DFT results

Within DFT (PBEsol), monoclinic ordered BaLaSi$_{0.5}$Ge$_{1.5}$ (No. 8) is found to have a calculated VBM–CBM gap of 0.0 eV.